DFT results

| formula | space group | system | method | net magnetic moment μ [μB/atom] |
|---|---|---|---|---|
| rhombohedral chromium(III) chloride | - | atomically thin sheet, 2L | mBEEF | 0.75 |
| CdCo2F6 | P-31m, #162 | (10-10) face, 4.5-Å-thick slab | r2SCAN+rVV10 | 0.67 |